Calculated properties

single W adatom on the Mo(110) surface whose outermost layer is one-quarter Zn by r²SCAN+rVV10 (remark: the added element's arrangement is assumed) -> energy change on exchange with a surface atom -1.742 eV
Mg-doped Σ5 (001) twist grain boundary of fcc Ir, on Ir sites, solute coverage 2.71 atoms/nm² by r²SCAN + Landauer transport (remark: this method missed its lab check on pure metals' clean boundaries; may not be converged) -> specific resistance added to the clean boundary's 0.224 fΩ m², specific resistance 0.827 fΩ m², mean electron reflection probability 62.6 %, Landauer conductance per area 0.7570 ×10¹⁵ S/m²
α-AlF<sub>3</sub>(01-12) with an added AlF<sub>3</sub> monomer, ligand transfer F* + AlCl3 → Cl* + AlFCl2, which hands Cl to the added Al atom (originally bonded to 5 F), 1.92 nm² slab cell by HSE06-D3(BJ)//r²SCAN+rVV10 (remark: r2SCAN+rVV10 missed its lab check on barriers; a higher saddle may lie on the way; a lower path may exist; the barrier may be largely the molecule's release from another site) -> activation barrier (from the adsorbed state) 1.89 eV, transition-state energy (relative to the separated reactants) -0.53 eV, reverse barrier (from the adsorbed products) 0.95 eV
bare GaAs(110), reaction H2O(g) → OH* + H* (dissociative adsorption; OH goes to the Ga atom and H to the As atom) at two top atoms that face each other across a trough (bare Ga and bare As), in-plane supercell area 1.35 nm² by r²SCAN+rVV10 (remark: this method missed its lab check on barriers) -> activation barrier (from the adsorbed state) 0.95 eV, transition-state energy (relative to the separated reactants) -0.02 eV, reverse barrier 0.21 eV